DFT results

We ran r²SCAN+rVV10 on YPd3Al2 [Imma, #74] and found that its net moment is 0.00 μB per atom.

We ran r²SCAN+rVV10 on Ga2SiS [P-4m2, #115] and found that its net moment is 0.00 μB per atom.

When Sc2OsAl [P4/mmm, #123] is calculated with r²SCAN+rVV10, the net moment is 0.00 μB per atom.

We ran DFT (r2SCAN) on LuHfN2 [R-3m] and found that its net moment is 0.00 μB per atom.